Crystal & Symmetry & System & Method & Remark & Result \\
\hline
cubic barium chloride(110) surface & Fm-3m, cubic & slab thickness = 7.7 Å & HSEsol & - & EA 1.2 eV \\
lanthanum yttrium oxide (LaYO$_3$) & P-3m1, trigonal & (11-20) surface, slab thickness = 7.5 Å & DFT-PBE & doubtful: it includes the strain energy of another functional's geometry & surface energy 1.0 J m⁻² \\
1T-lithium titanium disulfide & P-3m1, trigonal & - & DFT-r2SCAN & doubtful: it includes the strain energy of another functional's geometry & heat of formation -1.6 eV/atom \\
gamma-cesium lead iodide(010) surface & Pnma, orthorhombic & slab thickness = 9.8 Å & DFT-PBE & - & average nearest-neighbor distance ⟨d$_{NN}$⟩ 3.235 angstrom; z$_{max}$ − z$_{min}$ of the slab's atomic positions 8.069 angstrom; minimum interatomic distance 3.042 angstrom \\